DFT results

crystal, theory, remark, result
Hg0.0625Zn0.9375S0.4375Se0.5625/AlxGa1−xAs (x = 0.375) heterostructure on a (110) Ge substrate, HSE06 with spin–orbit coupling, -, valence band offset of Hg0.0625Zn0.9375S0.4375Se0.5625 with respect to Al0.375Ga0.625As -0.945 eV; calculated Eg(Hg0.0625Zn0.9375S0.4375Se0.5625) 2.260 eV; calculated Eg(Al0.375Ga0.625As) 1.813 eV
β-Ga2O3/β-(AlxGa1−x)2O3 (x = 0.375) heterostructure on a (010) β-Ga2O3 substrate, a dielectric-dependent hybrid with spin–orbit coupling, this method failed a lab check: barrier for holes, valence band offset of β-Ga2O3 with respect to β-Al0.75Ga1.25O3 -0.008 eV
SrSnO3/SrZrO3 heterostructure on a (001) BaSnO3 substrate, a dielectric-dependent hybrid with spin–orbit coupling, -, valence band offset of SrSnO3 with respect to SrZrO3 -0.050 eV; calculated Eg(SrSnO3) 3.928 eV; calculated Eg(SrZrO3) 5.916 eV
Si1−xGex (x = 0.96875)/Al0.1875Ga0.8125As0.5P0.375Sb0.125 heterostructure on a (110) GaAs substrate, HSE06 with spin–orbit coupling, -, valence band offset of Si0.03125Ge0.96875 with respect to Al0.1875Ga0.8125As0.5P0.375Sb0.125 0.651 eV; calculated Eg(Si0.03125Ge0.96875) 0.720 eV; calculated Eg(Al0.1875Ga0.8125As0.5P0.375Sb0.125) 1.662 eV
BaHfxGe1−xO3 (x = 0.25)/NaxAg1−xNbO3 (x = 0.5) heterostructure on a (001) BaHf0.25Ge0.75O3 substrate, a dielectric-dependent hybrid with spin–orbit coupling, -, valence band offset of BaHf0.25Ge0.75O3 with respect to Na0.5Ag0.5NbO3 -0.403 eV; calculated Eg(BaHf0.25Ge0.75O3) 3.598 eV; calculated Eg(Na0.5Ag0.5NbO3) 2.624 eV
ZnS1−xTex (x = 0.625)/InP heterostructure on a (110) InP substrate, HSE06 with spin–orbit coupling, -, valence band offset of ZnS0.375Te0.625 with respect to InP 0.118 eV; calculated Eg(ZnS0.375Te0.625) 1.790 eV; calculated Eg(InP) 1.384 eV
BaSnO3/BaSnxTi1−xO3 (x = 0.75) heterostructure on a (001) BaSnO3 substrate, a dielectric-dependent hybrid with spin–orbit coupling, -, valence band offset of BaSnO3 with respect to BaSn0.75Ti0.25O3 -0.181 eV; calculated Eg(BaSnO3) 3.031 eV; calculated Eg(BaSn0.75Ti0.25O3) 4.171 eV
AlxGa1−xN (x = 0.875)/AlN heterostructure on a (0001) AlN substrate, HSE06 with spin–orbit coupling, this method failed a lab check: barrier for holes, valence band offset of Al0.875Ga0.125N with respect to AlN 0.038 eV
La0.5Y0.5Sc0.75In0.25O3/LaInO3 heterostructure on a (001) La0.5Y0.5Sc0.75In0.25O3 substrate, a dielectric-dependent hybrid with spin–orbit coupling, -, valence band offset of La0.5Y0.5Sc0.75In0.25O3 with respect to LaInO3 -0.256 eV; calculated Eg(La0.5Y0.5Sc0.75In0.25O3) 6.516 eV; calculated Eg(LaInO3) 4.926 eV
SrHfxSn1−xO3 (x = 0.25)/BaxSr1−xTiO3 (x = 0.5) heterostructure on a (001) Ba0.5Sr0.5TiO3 substrate, a dielectric-dependent hybrid with spin–orbit coupling, -, valence band offset of SrHf0.25Sn0.75O3 with respect to Ba0.5Sr0.5TiO3 -1.016 eV; calculated Eg(SrHf0.25Sn0.75O3) 5.639 eV; calculated Eg(Ba0.5Sr0.5TiO3) 3.286 eV
ZnS1−xSex (x = 0.875)/AlAs1−xPx (x = 0.625) heterostructure on a (110) Zn0.3125Mg0.6875S substrate, HSE06 with spin–orbit coupling, -, valence band offset of ZnS0.125Se0.875 with respect to AlAs0.375P0.625 -0.239 eV; calculated Eg(ZnS0.125Se0.875) 2.417 eV; calculated Eg(AlAs0.375P0.625) 2.068 eV
Hg0.375Zn0.625S0.3125Te0.6875/In0.8125Ga0.1875P0.5Sb0.5 heterostructure on a (110) GaSb substrate, HSE06 with spin–orbit coupling, -, valence band offset of Hg0.375Zn0.625S0.3125Te0.6875 with respect to In0.8125Ga0.1875P0.5Sb0.5 -0.318 eV; calculated Eg(Hg0.375Zn0.625S0.3125Te0.6875) 0.825 eV; calculated Eg(In0.8125Ga0.1875P0.5Sb0.5) 0.563 eV
β-AlInxGa1−xO3 (x = 0.25)/β-Al1.25In0.25Ga0.5O3 heterostructure on a (001) β-Ga2O3 substrate, a dielectric-dependent hybrid with spin–orbit coupling, this method failed a lab check: barrier for holes, valence band offset of β-AlIn0.25Ga0.75O3 with respect to β-Al1.25In0.25Ga0.5O3 0.087 eV
β-Al1.25In0.5Ga0.25O3/β-(AlxGa1−x)2O3 (x = 0.625) heterostructure on a (010) β-Ga2O3 substrate, a dielectric-dependent hybrid with spin–orbit coupling, this method failed a lab check: barrier for holes, valence band offset of β-Al1.25In0.5Ga0.25O3 with respect to β-Al1.25Ga0.75O3 -0.088 eV
CdS1−xTex (x = 0.5)/GaSb heterostructure on a (110) AlSb substrate, HSE06 with spin–orbit coupling, -, valence band offset of CdS0.5Te0.5 with respect to GaSb -1.157 eV; calculated Eg(CdS0.5Te0.5) 1.343 eV; calculated Eg(GaSb) 0.441 eV
InP/CdxMg1−xS (x = 0.625) heterostructure on a (110) InP substrate, HSE06 with spin–orbit coupling, -, valence band offset of InP with respect to Cd0.625Mg0.375S 1.218 eV; calculated Eg(InP) 1.384 eV; calculated Eg(Cd0.625Mg0.375S) 2.687 eV
PbSnxTi1−xO3 (x = 0.5)/BaHfxSn1−xO3 (x = 0.75) heterostructure on a (001) Sr0.5Pb0.5ZrO3 substrate, a dielectric-dependent hybrid with spin–orbit coupling, -, valence band offset of PbSn0.5Ti0.5O3 with respect to BaHf0.75Sn0.25O3 1.069 eV; calculated Eg(PbSn0.5Ti0.5O3) 2.917 eV; calculated Eg(BaHf0.75Sn0.25O3) 6.054 eV
β-Ga2O3/β-Al1.25In0.5Ga0.25O3 on β-Ga2O3(010), a dielectric-dependent hybrid with spin–orbit coupling, this method failed a lab check: barrier for holes, valence band offset of β-Ga2O3 with respect to β-Al1.25In0.5Ga0.25O3 0.121 eV
ZnS1−xSex (x = 0.875)/GaAs heterostructure on a (110) GaAs substrate, HSE06 with spin–orbit coupling, -, valence band offset of ZnS0.125Se0.875 with respect to GaAs -0.988 eV; calculated Eg(ZnS0.125Se0.875) 2.336 eV; calculated Eg(GaAs) 1.304 eV
Si0.125Ge0.8125Sn0.0625/AlAs heterostructure on a (110) GaAs substrate, HSE06 with spin–orbit coupling, -, valence band offset of Si0.125Ge0.8125Sn0.0625 with respect to AlAs 1.247 eV; calculated Eg(Si0.125Ge0.8125Sn0.0625) 0.712 eV; calculated Eg(AlAs) 1.969 eV
KNbO3/LaGaO3 heterostructure on a (001) LaGaO3 substrate, a dielectric-dependent hybrid with spin–orbit coupling, -, valence band offset of KNbO3 with respect to LaGaO3 0.055 eV; calculated Eg(KNbO3) 2.989 eV; calculated Eg(LaGaO3) 5.822 eV
BaHfxTi1−xO3 (x = 0.25)/BaSnO3 heterostructure on a (001) PbZr0.5Hf0.5O3 substrate, a dielectric-dependent hybrid with spin–orbit coupling, -, valence band offset of BaHf0.25Ti0.75O3 with respect to BaSnO3 0.656 eV; calculated Eg(BaHf0.25Ti0.75O3) 3.301 eV; calculated Eg(BaSnO3) 3.079 eV
CaSn0.25Ti0.75O3/Sr0.5Pb0.5Hf0.25Ti0.75O3 on CaSn0.25Ti0.75O3(001), a dielectric-dependent hybrid with spin–orbit coupling, -, valence band offset of CaSn0.25Ti0.75O3 with respect to Sr0.5Pb0.5Hf0.25Ti0.75O3 -1.580 eV; calculated Eg(CaSn0.25Ti0.75O3) 4.283 eV; calculated Eg(Sr0.5Pb0.5Hf0.25Ti0.75O3) 2.489 eV
PbZrO3/BaSnxTi1−xO3 (x = 0.25) heterostructure on a (001) PbZrO3 substrate, a dielectric-dependent hybrid with spin–orbit coupling, -, valence band offset of PbZrO3 with respect to BaSn0.25Ti0.75O3 0.624 eV; calculated Eg(PbZrO3) 3.495 eV; calculated Eg(BaSn0.25Ti0.75O3) 3.322 eV